Calculated properties

Calculations on Br2O2Sr2Zn (C2/m) with RPA@r2SCAN yield an enthalpy of formation of -2.47 eV/atom.

With r²SCAN, we obtain for LaHf2CoIr (Cmcm) a lowest zone-centre optic mode frequency (negative when imaginary) of 45.05 cm^-1.

With GGA-PBEsol, we obtain for MgGeN2 (R-3m) a lowest zone-centre optic mode frequency (negative when imaginary) of 213.3 cm^-1, an average high-frequency dielectric constant of 6.300, a polarization-averaged long-wavelength refractive index of 2.510 and a birefringence Δn (ne − no) of -0.198.

With PET-OMAD-S (machine-learned potential), we obtain for NaSr2LiCl6 (R3) an atomic volume of 26.0 Å^3/atom.

Calculations on Sr2HgO2Cl2 (C2/m) (+1% biaxial strain in the (001) plane) with GGA-PBEsol yield an atomic volume of 21.8 Å^3/atom.

With r2SCAN-L, we obtain for Al3Ga3InP7 (R3m) (on the lattice of InGa3Al3As7) a calculated bandgap energy of 0.93 eV.

Calculations on Ta2Ge (I4/mmm) with rVV10 yield an atomic volume of 17.8 Å^3/atom.

With rVV10, we obtain for O3PtTe (P21/m) an atomic volume of 16.1 Å^3/atom.

With HSE06+D3(BJ), we obtain for HfSSe (P-3m1) a calculated bandgap energy of 1.24 eV.

With LDA, we obtain for BInSb2 (P-4m2) (-0.8% uniaxial strain along [001]) an atomic volume of 24.4 Å^3/atom.

Calculations on MgCdZn3O5 (R3m) with r²SCAN yield an atomic volume of 12.6 Å^3/atom.

Calculations on Ni3CuN (Pm-3m) with r²SCAN yield a calculated bandgap energy of 0.00 eV. As measured, it has a band gap of 0 eV (perovskite, a metal, no gap).

With PET-OMat-S (machine-learned potential), we obtain for WCo3In2 (P4/mmm) (remark: without LO-TO splitting) a highest optical phonon frequency at Γ of 211 cm^-1.

Calculations on InO2SY (P4mm) with GGA-PBEsol yield an atomic volume of 17.4 Å^3/atom.

With HSE06+D3(BJ), we obtain for Hf2S2Se4Sn (P3m1) (-2% uniaxial strain along [11-20]) an atomic volume of 22.8 Å^3/atom.

With r²SCAN, we obtain for ordered Cd0.4Zn0.6S0.6Se0.4 (Imm2) (+3% biaxial strain in the (010) plane, other dimensions held) (remark: without LO-TO splitting) a highest optical phonon frequency at Γ of 289 cm^-1.

With LDA, we obtain for Ge4Sn3 (R-3m) a D(E) averaged from about 0.4 eV below to about 0.4 eV above EF of 0.075 states/eV per atom.

With GGA-PBEsol, we obtain for BK3O3 (P63/m) a lowest zone-centre optic mode frequency (negative when imaginary) of 62.91 cm^-1, an average high-frequency dielectric constant of 2.090 and a polarization-averaged long-wavelength refractive index of 1.446.

Calculations on beryllium telluride (F-43m) (+0.75% shear strain between [110] and [001]) with MS1 yield a ΔE vs. the undeformed cell of 0.211 meV/atom and a shearing stress of 0.403 GPa.

Calculations on CuLuNiZn (R3m) with r2SCAN+rVV10 yield a D(E) averaged from about 0.2 eV below to about 0.2 eV above EF of 0.498 states/eV per atom, an average electron speed at the Fermi level of 5.981 10⁵ m/s, a Drude ħω_p (rms average over x, y and z) of 6.131 eV, a ħω_p,ab of 6.796 eV, an unscreened plasma frequency along c of 4.518 eV and a (ρλ)_avg over directions of 9.251 10⁻¹⁶ Ω m².

Calculations on RbAlPH (P63mc) (-1.5% biaxial strain in the (0001) plane) with LDA yield a lowest zone-centre optic mode frequency (negative when imaginary) of 66.70 cm^-1.

Calculations on PtS4Se2Sn2 (P3m1) with HSE06+D3(BJ) yield a calculated smallest direct gap of 2.138 eV.

Calculations on AlGa2Mo3Sb3 (Fmm2) with HSE yield an atomic volume of 16.9 Å^3/atom.

With MACE-MPA-0 (machine-learned potential), we obtain for BaILuO6 (P312) (+2% biaxial strain in the (0001) plane) (remark: without LO-TO splitting) a highest optical phonon frequency at Γ of 653 cm^-1.

With r²SCAN, we obtain for ordered YSb0.2As0.8 (Immm) a density of 5.588 g/cm³, an average nearest-neighbor distance ⟨dNN⟩ of 2.915 Å, an a-axis length of 4.162 Å, a b of 5.918 Å, a unit-cell edge length c of 20.90 Å and an average nearest-neighbor distance at the 6-coordinate As site of 2.936 Å.

Calculations on Ba3O6Ti2 (I4/mmm) with MS-B86bl yield a D(E) averaged from about 0.4 eV below to about 0.4 eV above EF of 0.368 states/eV per atom.

With WC, we obtain for N2NbV (Pmm2) (on the lattice of TaNbN2) a D(E) averaged from about 0.2 eV below to about 0.2 eV above EF of 0.151 states/eV per atom and an average electron speed at the Fermi level of 2.288 10⁵ m/s.

With r²SCAN, we obtain for Au5Tl (Cmmm) an enthalpy of formation of 0.06 eV/atom.

Calculations on Ga7P5Sb2 (R3m) with HISS yield a calculated smallest direct gap of 0.900 eV and a reciprocal of the direction-averaged inverse hole effective mass of 0.205 m_e.

With MACE-MPA-0 (machine-learned potential), we obtain for MnCo5Pd2 (I4/mmm) a Hill-averaged shear modulus GH of 84.76 GPa, an isotropic Young's modulus in the Voigt–Reuss–Hill (VRH) scheme of 217.0 GPa, an elastic stiffness constant C11 of 289.6 GPa, an elastic stiffness constant C12 of 74.78 GPa, an elastic stiffness constant C13 of 129.0 GPa and an elastic stiffness constant C33 of 235.7 GPa.

With LDA, we obtain for C4NbTi2W (P4mm) (remark: doubtful: it includes the strain energy of another functional's geometry) an enthalpy of formation of -0.67 eV/atom.

With PET-MAD-S 1.6+D3(BJ) (machine-learned potential), we obtain for Bi2Sb2S3Te3 (R-3m) an atomic volume of 29.4 Å^3/atom.